| formula | space group | functional | theoretical band-gap energy [eV] |
|---|---|---|---|
| tetragonal Mg2BeZn2Te5 | #119 | r²SCAN | 2.4 |